Simulation summary

* silicon, substitutional carbon dopant paired with a substitutional zinc dopant (C(Si)–Zn(Si)), charge 0, spin 1, about C3v symmetry, nucleus: Si with 4 Si at 2.36 to 2.37 Å, 3.85 Å from the atom with the most spin, mean of 3 alike: PBEsol on HSE06 geometries (remark: the isotropic part lacks core polarization) isotropic HFCC of ²⁹Si -3.67 MHz, anisotropic ²⁹Si hyperfine constant b (A∥ = a + 2b) -1.48 MHz